First-principles data

crystal  symmetry  method  remark  result  measured
cubic trisodium antimonide  Fm-3m, No. 225  DFT-HSE06  -  calculated minimum direct energy gap 1.15 eV; calculated band gap including spin-orbit coupling 0.96 eV; calculated lowest direct energy gap with spin–orbit effects 0.96 eV  Na3Sb (hexagonal, P63/mmc): band gap 1.1 eV (n-type photocathode); Na3Sb (α, P63/mmc): band gap 1.1 eV
C10H24Br6Ga2P2  P-1, No. 2  DFT-HSE06  -  calculated minimum direct energy gap 5.36 eV; calculated band gap including spin-orbit coupling 5.30 eV  -
C15H10MnO7  C2/c, No. 15  r²SCAN+rVV10  -  calculated minimum direct energy gap 1.15 eV  -
Rb3K2TlBr6  C2/m, No. 12  DFT-HSE06  -  calculated minimum direct energy gap 4.75 eV; calculated band gap including spin-orbit coupling 4.46 eV; calculated lowest direct energy gap with spin–orbit effects 4.46 eV  -
Fe3TiV2(PO4)6  P1, No. 1  DFT-HSE06  -  calculated minimum direct energy gap 1.18 eV  -
ZnTiF6 (zinc fluorotitanate)  R-3, No. 148  DFT-HSE06  -  calculated minimum direct energy gap 6.58 eV; calculated band gap including spin-orbit coupling 6.54 eV  -
Cs2LiLaAt6  Fm-3m, No. 225  DFT-HSE06  -  calculated minimum direct energy gap 3.58 eV; calculated band gap including spin-orbit coupling 2.92 eV; calculated lowest direct energy gap with spin–orbit effects 2.92 eV  -
Ba2CuWO6  I4/mmm, No. 139  DFT-HSE06  -  calculated minimum direct energy gap 3.81 eV; calculated band gap including spin-orbit coupling 3.70 eV  -
CsCuThSe3  Cmcm, No. 63  DFT-HSE06  -  calculated minimum direct energy gap 2.60 eV; calculated band gap including spin-orbit coupling 2.49 eV; calculated lowest direct energy gap with spin–orbit effects 2.57 eV  -
NaCuZr2Se5  Cmcm, No. 63  DFT-HSE06  -  calculated minimum direct energy gap 1.16 eV; calculated band gap including spin-orbit coupling 1.05 eV  -
HgZn2Se3  Cc, No. 9  DFT-HSE06  -  calculated minimum direct energy gap 1.44 eV; calculated band gap including spin-orbit coupling 1.31 eV; calculated lowest direct energy gap with spin–orbit effects 1.31 eV  -
RbLiTlF5  C2/c, No. 15  DFT-r2SCAN  -  calculated minimum direct energy gap 3.95 eV; calculated band gap including spin-orbit coupling 3.93 eV  -
K3Mg2Cl6F  I4/mmm, No. 139  r²SCAN+rVV10  -  calculated minimum direct energy gap 6.01 eV  -
TlAg2AsSe4  I222, No. 23  DFT-HSE06  -  calculated minimum direct energy gap 0.91 eV; calculated band gap including spin-orbit coupling 0.56 eV; calculated lowest direct energy gap with spin–orbit effects 0.92 eV  -
AlMo4Se8  F-43m, No. 216  DFT-HSE06  -  calculated minimum direct energy gap 0.90 eV  -
Pr2(C2O4)3·6H2O  P21/c, No. 14  DFT-HSE06  4f levels left out  calculated minimum direct energy gap 5.26 eV  -
CoTe2O5  Pbcn, No. 60  DFT-HSE06  -  calculated minimum direct energy gap 3.15 eV; calculated band gap including spin-orbit coupling 3.10 eV  -
USb2S6  C2/m, No. 12  DFT-HSE06  -  calculated minimum direct energy gap 1.38 eV; calculated band gap including spin-orbit coupling 0.83 eV; calculated lowest direct energy gap with spin–orbit effects 1.13 eV  -
Rb3Bi2NpS6  C2/m, No. 12  DFT-HSE06  -  calculated minimum direct energy gap 2.13 eV  -
Mg2CrTaN4  P2/m  DFT-r2SCAN  -  calculated minimum direct energy gap 1.04 eV; calculated band gap including spin-orbit coupling 0.71 eV  -
LiURuO6  P-31c, No. 163  DFT-HSE06  -  calculated minimum direct energy gap 2.44 eV  -
LiTlSnF4  P21/m, No. 11  DFT-HSE06  -  calculated minimum direct energy gap 3.85 eV; calculated band gap including spin-orbit coupling 3.70 eV; calculated lowest direct energy gap with spin–orbit effects 3.83 eV  -
PaOI  R-3m, No. 166  DFT-HSE06  -  calculated minimum direct energy gap 0.80 eV  -
RaBrF  P4/nmm, No. 129  DFT-HSE06  -  calculated minimum direct energy gap 6.13 eV; calculated band gap including spin-orbit coupling 5.89 eV; calculated lowest direct energy gap with spin–orbit effects 5.89 eV  -